| Formula | Symmetry | Theory | Result |
|---|---|---|---|
| Be2TeSe | #65 | DFT (LDA) | transverse speed of sound in a polycrystal 2.563 km/s; elastic Debye temperature 314.4 K |
| SrSb | P63/mmc | DFT (PBEsol) | lowest optical phonon at the zone centre (negative if imaginary) -103.2 cm⁻¹ |